{"compound": "triclinic Mn6Ge11O28", "space_group": "P-1", "method": "r2SCAN+U", "theoretical band gap [eV]": 2.30}